{"compound": "gaseous SeCl2", "system": "name: selenium dichloride", "method": "ωB97M-V without VV10//ωB97X-D3(BJ)", "remark": "not checked against measurements", "rotationally averaged electronic polarisability in the static limit [Å3]": 8.62}
{"compound": "cubic Al (aluminum)", "space_group": "Fm3̄m, No. 225", "system": "cleavage along a (111) plane doped with Pd at Al sites, Pd areal density 3.63 nm⁻², i.e. 1 per 4 in-plane primitive cells, uncharged cell, interlayer spacing 2.30 Å at the cut", "method": "PBEsol on rescaled r²SCAN geometries", "remark": "not checked against measurements", "energy per unit cross-sectional area to cleave into two relaxed surfaces [J m⁻²]": 1.955}
{"compound": "a shorted capacitor of tetragonal (P4mm) PbTiO3 (001) between Pt(001) electrodes", "system": "17 cation planes thick, ending in PbO, fcc Pt strained to fit the film, single domain, with Ba in place of all the outermost cations at its top interface, polarized toward the top interface", "method": "TASK on r²SCAN+rVV10 geometries", "remark": "not checked against measurements; carriers spilled into the film in r2SCAN+rVV10, so barriers and fields reflect a pinned band edge, not the interface", "change in the top electron barrier on going from the stoichiometric to the off-stoichiometric interface [eV]": -1.09}
{"compound": "sapphire (alumina)", "system": "nitrogen–nitrogen defect pair (NO–NO), charge -1, spin 1/2, about C1 symmetry, nucleus: Al with 5 O at 1.87 to 1.98 Å and 1 N at 1.88 Å, 1.88 Å from the atom with the most spin", "method": "DFT-HSE06", "remark": "the isotropic part lacks core polarization", "isotropic component of the aluminum-27 hyperfine interaction [MHz]": -17.7, "²⁷Al dipolar hyperfine coupling b (A∥ = a_iso + 2b) [MHz]": 1.51}
{"compound": "O vacancy near the interface of SiO₂ on both polar faces of 4H-SiC", "system": "2.5 Å into amorphous SiO₂ from interface 2 (C face, (0001̄), of 4H-SiC), site bonded to 2 Si", "method": "HISS", "remark": "one site in one model; the same calculation in HSE06 missed its lab check", "Hubbard U of the defect level, U_eff, with q = +1 as the middle charge state [eV]": -0.99, "Hubbard U of the defect level, U_eff, with q = 0 as the middle charge state [eV]": 3.85, "Hubbard U of the defect level, U_eff, with q = -1 as the middle charge state [eV]": 0.56}
{"compound": "reaction chain-C6* → 2 CCC* on Al/Sc-terminated Al3Sc(111)", "system": "chain-C6: a chain of bare carbon atoms", "method": "harmonic transition-state theory on RPBE//rev-vdW-DF2", "log10 of the forward rate constant in s⁻¹ at 200 °C": -2.9, "log10 of the forward rate constant in s⁻¹ at 300 °C": -0.1, "log10 of the forward rate constant in s⁻¹ at 400 °C": 1.8, "log10 of the reverse rate constant in s⁻¹ at 300 °C, per site at unit coverages": -0.3}
{"compound": "H-terminated Si(100)-(2×1), one H per dimer atom", "system": "etch step (*Si)2(*SiH)GeF + HF(g) + H2O(g) → (*Si)2GeF2 + *SiH2 + H2O(g) (HF breaking the Ge-Si dimer bond, with H2O as the proton's relay; Ge in place of the reacting Si atom), 1.18 nm² surface cell", "method": "HSE06-D3(BJ)//r²SCAN+rVV10", "remark": "not checked against measurements", "total binding energy of the two co-adsorbed molecules before reaction (negative if bound) [eV]": -0.86, "reaction energy at infinite separation of both reactants and products [eV]": -0.52, "reaction energy before product desorption, relative to the separated reactants [eV]": -0.80, "E_des of the gaseous product [eV]": 0.28}
{"compound": "Al on the Hf sublattice paired with a missing O atom at the 180° ferroelectric domain wall on (010) in polar orthorhombic (Pca2₁) Hf₀.₅Zr₀.₅O₂", "system": "with tetragonal displacements inverted across the wall and no slip of the polar layers, giving local Pbca order, alternating cation planes normal to c, defect associate of charge +1 occupying (0, 0, 0) and (-0.25, -0.25, 0.25) in reduced coordinates of the nonpolar parent, 3-fold oxygen site, 53 Å² of wall per associate, wall motion taking oxygen across the cation plane", "method": "HSE06 on r²SCAN+rVV10 geometries", "remark": "not checked against measurements; uncorrected for its images' field, which can attract the wall", "barrier to the wall stepping through the defect in the more favorable direction [eV]": 0.521, "energy barrier for the domain wall to step through the defect in the harder direction [eV]": 0.529, "overall barrier to wall passage through the defect, lower-barrier direction [eV]": 1.125, "maximum cumulative energy rise as the domain wall passes the defect, harder direction [eV]": 1.166}
{"compound": "(Ta_WV_Se) pair in suspended monolayer 2H-WSe₂", "method": "dielectric-dependent range-separated hybrid r²SCAN", "remark": "such values missed their lab check", "acceptor ionization energy (0/−1) [eV]": 0.84, "transition level ε(0/−1) measured down from the CBM [eV]": 1.73, "ε(0/-1) − E_vac [eV]": -4.92}
{"compound": "gaseous PF5", "system": "name: phosphorus pentafluoride", "method": "PBE0-D3(BJ)//ωB97X-D3(BJ)", "remark": "not checked against measurements", "IE_ad (cation made up of loosely associated fragments) [eV]": 12.96, "EA_ad [eV]": 1.06, "vertical electron detachment energy of the anion [eV]": 3.25}
{"compound": "reaction Ti(N(CH3)2)2Cl* + Al(CH3)3Cl* → Ti(N(CH3)2)2(CH3)Cl* + Al(CH3)2Cl* on Al-terminated γ-TiAl(110)", "method": "harmonic transition-state theory on rev-vdW-DF2", "remark": "this method missed its lab check on barriers; only an estimate, as no saddle converged", "log10 of the reverse rate constant in s⁻¹ at 300 °C, per site at unit coverages": -2.1}
{"compound": "cubic NiAl (nickel monoaluminide)", "space_group": "Pm3̄m, No. 221", "system": "free-standing (110) slab, 0.61 nm thick,, 3 layers of atoms, upper face decorated with ordered chlorine adatoms (8.6 nm⁻²), J ∥ [11̄0], T = 300 K", "method": "PBEsol on rescaled r²SCAN geometries", "remark": "not checked against measurements; the adsorbed atoms are so close that they probably repel and overlap", "G_ball/W [G₀/nm]": 4.93, "ballistic conductance per unit cross-sectional area [×10¹⁵ S/m²]": 0.629, "ballistic G/A as a fraction of the bulk value": 0.610, "fraction of bulk conductivity at the same constant scattering time": 0.366, "ballistic conductance ratio G/G_clean (same crystallographic direction)": 0.713}
{"compound": "the gas-phase dissociative ionization e⁻ + PH2(OH) → PH2 + OH⁺ + 2 e⁻", "method": "r²SCAN-D4//ωB97X-D3(BJ)", "remark": "not checked against measurements", "0 K thermochemical threshold energy [eV]": 16.57}
{"compound": "4H-silicon carbide", "system": "tin atom occupying a carbon lattice site (SnC), 4H host, 1 × 10^20 cm^-3 spin-1/2 defects of charge +1 on hexagonal carbon sites, scattering by free electrons and holes omitted", "method": "PBEsol (partly with r²SCAN force constants) + T-matrix and Boltzmann transport", "remark": "the same calculation in r2SCAN missed its lab check on dopants that give free carriers; the defect's scattering is probably a little low; leaves out scattering by the defect's spin or reorientation; rough, as its electronic state depends on the k-points; sensitive to a small gap between the defect's levels", "lattice thermal conductivity perpendicular to the c axis at 300 K [W/(m·K)]": 117, "lattice thermal conductivity along the c axis at 300 K [W/(m·K)]": 113}
{"compound": "amorphous indium gallium zinc oxide with an atomic ratio of In:Ga:Zn = 1:3:2", "system": "Ga atom (bonded to 5 O; to 4 O without the defect; 3.31 Å from the defect) at an O vacancy (charge +2; the missing O was bonded to 1 In, 1 Ga and 1 Zn; nearest metals Zn at 2.4 Å, In at 2.5 Å, Ga at 2.8 Å, Zn at 3.1 Å and Zn at 3.3 Å)", "method": "LAK on r²SCAN geometries", "remark": "such values missed their lab check; a learned potential made the glass", "⁷¹Ga quadrupolar coupling constant C_Q [MHz]": 19.0}
{"compound": "pristine β-Ga₂O₃(010)", "system": "reaction Ga* + BBr3(g) → [1 B in Ga's place]* + GaBr3(g) at a top Ga atom (originally bonded to 3 O), 1.37 nm² surface cell", "method": "ωB97M-V//r²SCAN+rVV10", "remark": "not checked against measurements; the surface is metastable, as it has a lower form", "conversion reaction energy [eV]": -3.20}